TPSS predicts that C₂N₃Nb₃Ti₂ in R3m, #160 (at 6 GPa) has a DOS within ~0.2 eV of E_F of 0.371 states/eV per atom. PBEsol predicts that ordered Hf₀.₂₅Ti₀.₇₅Si in Pmc2₁, #26 has an atomic volume of 15.1 Å3/atom.